We ran rev-vdW-DF2 with spin-orbit coupling on a vertical stack of monolayer HfS2 (top) and polar monolayer CuInP2Se6 (bottom) (cells: √3×√3 on 1×1, rotation: 30°, strained to fit: polar layer, its dipole: toward HfS2, its contact side: with Cu) (remark: not checked against measurements; rough, as the gap is nearly or fully closed) and found that its E_VBM(HfS2) − E_VBM(polar layer) is -1.051 eV, its EV − E_vac for HfS2 (E_vac taken beneath the polar layer) is -6.628 eV, its conduction band offset of HfS2 relative to the polar layer is -0.891 eV and its HfS2 CB edge vs. vacuum below the polar layer is -5.515 eV.